| crystal | space group | system | theory | remark | result |
|---|---|---|---|---|---|
| orthorhombic CoPt$_3$(110) surface | Pmmm | 6.6 Å film | PBEsol | - | surface energy 1.94 J/m2 |
| tetragonal KHBr$_2$ | I4/mcm | - | PET-MAD-S 1.6 (machine-learned potential) | - | lowest optical phonon at the zone centre (negative if imaginary) 38.40 cm⁻¹ |
| NiAu2 | C2/m | - | HISS | - | density of states within about 0.2 eV of the Fermi level 0.229 states/eV per atom; spin polarisation near the Fermi level -8.45 %; largest spin moment on one atom 0.960 μB |
| MgCu$_5$ | - | (110) thin film, about 10 Å thick ({311} on the underlying cubic axes), with Au for the outermost Cu | PBEsol | - | work function 4.89 eV |
| monoclinic Gd$_2$GeO$_5$ | P2$_1$/c | substitutional Ta on the Ge site ($\mathrm{Ta_{Ge}}$), 1 in 4 | N12-SX | doubtful | net spin moment of the cell 55.5 μB; largest spin moment on one atom 6.838 μB |
| tetragonal CdHg$_6$ZnS$_8$ | P-42m | neutral Hg vacancy ($\mathrm{V_{Hg}}$) (site 1 of 3), 32-atom cell, from the pure elements | HSE06 | doubtful: it includes the strain energy of another functional's geometry | formation energy 3.58 eV |
| hexagonal AuCu$_6$Sn$_5$ | P-6m2 | substitutional Pt on the Cu site ($\mathrm{Pt_{Cu}}$) (site 1 of 3), 1 in 18 | r2SCAN | - | lattice constant a 4.086 Å; lattice constant c 15.22 Å; mean distance from the doped site to its 8 nearest neighbours 2.699 Å; change in volume per atom 0.700 % |
| tetragonal Pd$_2$Ni$_2$GeSi | P4mm | neutral Ge-on-Pd antisite ($\mathrm{Ge_{Pd}}$) (next to 4 Ge, 4 Ni, 4 Pd and 1 Si), 24-atom cell | mBEEF | - | density of states within about 0.4 eV of the Fermi level 0.340 states/eV per atom |
| hexagonal SrCu$_3$Si$_2$(10-10) surface | P6$_3$/mmc | 7.0 Å film | vdW-DF-cx | - | theoretical band gap 0.00 eV |
| orthorhombic silver aluminate (AgAlO$_2$) | Pna2$_1$ | (100) facet, 10.7 Å film | HSE06 | - | mean distance to the nearest neighbour 1.853 Å; distance between the film's outermost nuclei 9.503 Å; shortest distance between two atoms 1.687 Å |
| hexagonal Ni$_6$Ge$_2$Si(10-10) surface | P-62m | 5.6 Å film | HSE06 | - | work function 4.78 eV |
| monoclinic WMo$_3$Se$_6$Te$_2$ | Cm | substitutional Bi on the Se site ($\mathrm{Bi_{Se}}$) (site 1 of 3), 1 in 12 | rVV10 | - | substitution energy 1.97 eV |
| WMoO6 | Pm | sheet, 1 layer | rev-vdW-DF2 | - | formation energy -2.12 eV/atom |
| MnAsS$_4$ | - | substitutional Si on the As site ($\mathrm{Si_{As}}$) in a sheet, 1 in 6 | BEEF-vdW | - | density of states within about 0.4 eV of the Fermi level 0.235 states/eV per atom; spin polarisation near the Fermi level -32.68 %; net spin moment of the cell 13.42 μB; largest spin moment on one atom 2.594 μB |
| zero-dimensional perovskite tetracesium lead hexabromide | - | substitutional Bi on the Pb site ($\mathrm{Bi_{Pb}}$), 1 in 4 | r2SCAN+rVV10 | - | net spin moment of the cell 1 μB; largest spin moment on one atom 0.501 μB |
| tetragonal CaLa$_2$Zn | P4mm | neutral La vacancy ($\mathrm{V_{La}}$) (13-fold site), 32-atom cell | HSE06 | - | density of states within about 0.4 eV of the Fermi level 0.916 states/eV per atom |